{"compound": "SrHgPBr", "space_group": "Pmm2, no. 25", "method": "PBE", "remark": "without LO-TO splitting", "highest optical phonon frequency at Γ [cm⁻¹]": 331}
{"compound": "2H-LiNbS2", "space_group": "P63/mmc, no. 194", "system": "uniaxial strain ∥ [11-20]: -3.6%", "method": "PBE", "remark": "without LO-TO splitting", "highest optical phonon frequency at Γ [cm⁻¹]": 450}